## ordered Mg0.5Hg0.5Te (P3m1), (11-20) surface, film thickness 6.9 Å
PBEsol results
ionization potential: 5.44 eV

## In3Se2S2 (C2/m), (110) surface, film thickness 14.8 Å
r2SCAN results
ionization potential: 5.54 eV

## HfP2O6F2 (P-3m1), 2D sheet, thickness of 2 layers
HSE06+D3 results
ionization potential: 9.24 eV

## ordered Mg0.5Zn0.5S (Pnma), (001) surface, film thickness 20.6 Å
HSE06 results
ionization potential: 6.34 eV

## ScAgF4 (P21/c), (010) surface, film thickness 12.9 Å
HSE06 results
ionization potential: 7.95 eV

## PdCrO4 (I41md), (100) surface, film thickness 9.5 Å
HISS results
ionization potential: 8.19 eV

## In2GaAsSb2 (I-4m2), (100) surface, film thickness 4.4 Å
r2SCAN results
ionization potential: 4.95 eV

## CsSnS3, (110) thin film, thickness ≈ 7 Å
TM results
ionization potential: 5.13 eV

## ordered In0.5Al0.5Se (P-1), (010) surface, film thickness 5.0 Å
r2SCAN results
ionization potential: 5.51 eV

## AgBi2S3F (P21/m), (010) surface, 9.8 Å film
GAM results
ionization potential: 4.83 eV

## HgZn2S2Se (R3m), (11-20) surface, film thickness 5.9 Å
r2SCAN+D3(BJ) results
ionization potential: 6.08 eV

## YAlN2 (Pna21), (100) surface, film thickness 11.9 Å
HISS+SOC results
ionization potential: 3.98 eV

## Pb3Sn2S3Se2 (I4mm), (110) surface, film thickness 8.9 Å
HSE06 results
ionization potential: 4.47 eV

## AsP (P3m1), sheet, 4 layers
HSE06+D3(BJ) results
remark: doubtful
ionization potential: 5.82 eV

## SnPt3S2Se6 (Pm), 2D sheet, thickness of 2 layers
r2SCAN+D3(BJ) results
remark: doubtful
ionization potential: 5.93 eV

## Rb2ZrCl4Br2 (C2/m), (010) surface, film thickness 3.6 Å
rev-vdW-DF2 results
ionization potential: 6.87 eV

## Hf3S3Se2Te, neutral S-on-Se antisite in a sheet, 36-atom cell
SCAN+rVV10 results
ionization potential: 5.82 eV

## RhAsTe, (001) thin film, thickness ≈ 12 Å
HSE06 results
ionization potential: 5.11 eV

## ZnTiO3 (zinc metatitanate) (P-1), (100) surface, film thickness 9.9 Å
PBEsol results
ionization potential: 6.62 eV

## Ca2BN2F (Pnma), (001) surface, film thickness 14.9 Å
r2SCAN results
ionization potential: 4.67 eV

## MgAg2SiS4 (I-42m), (100) surface, film thickness 13.7 Å
MS0 results
ionization potential: 6.45 eV

## Sr2Sn, (001) thin film, ~10 Å thick, outermost Sr replaced by Ba
r2SCAN results
ionization potential: 2.25 eV

## AlSiO3 (P-31m), (10-10) surface, 16.4 Å film
r2SCAN+D4 results
ionization potential: 6.11 eV

## IrAsTe (P213), (001) surface, film thickness 12.3 Å
PBEsol results
ionization potential: 4.91 eV

## RbSnInCl6 (P312), (11-20) surface, film thickness 7.0 Å
HISS results
ionization potential: 7.81 eV

## Tl2HfSe3 (P21/m), (010) surface, film thickness 5.9 Å
BLYP results
ionization potential: 5.04 eV

## Na3Sr3Sb2Bi, (10-10) film, about 14 Å thick (on the ordered crystal's own axes), with Eu for the outermost Sr
r2SCAN results
ionization potential: 2.63 eV

## Sc2S2Te (Immm), (010) surface, film thickness 12.6 Å
HSE06 results
ionization potential: 5.82 eV

## CdSnGe2O6 (C2/c), (010) surface, 10.0 Å film
HSE06 results
ionization potential: 5.92 eV

## Rb2K2CdP2 (R-3m), (11-20) surface, film thickness 5.8 Å
PBEsol results
ionization potential: 1.99 eV

## SrO2 (strontium peroxide) (Immm), (100) surface, film thickness 10.5 Å
HSE06 results
ionization potential: 4.13 eV

## CsZnAs (C2/m), (010) surface, 4.2 Å film
TM results
ionization potential: 3.02 eV